Computed values

- reaction HI* → H* + I* on Mo(110) precovered with 1.7 PhEt per nm², 1.75 nm² cell, PhEt: ethylbenzene: optB88-vdW//rev-vdW-DF2 (remark: the same calculation in rev-vdW-DF2 missed its lab check on clean surfaces' barriers; the search may have missed a lower arrangement of the layer; any barrier to entering the layer is left out; the saddle is mainly another motion than the bond's breaking) E_TS − E(gas-phase reactant) -0.82 eV
- reaction Rh(acac)(cod)* → Rh(CH3C(O)CHC(CH2)O)(cod)* + H* on Rh(111) precovered with 7.6 O per nm², 1.57 nm² cell, acac: acetylacetonate, cod: 1,5-cyclooctadiene: optB88-vdW//rev-vdW-DF2 (remark: the same calculation in rev-vdW-DF2 missed its lab check on clean surfaces' barriers; the layer has a lower arrangement that the search missed; the layer rearranges into a higher form than its reference, and a lower one may exist; the search may have missed a lower arrangement of the layer; any barrier to entering the layer is left out) E_TS − E(gas-phase reactant) -0.88 eV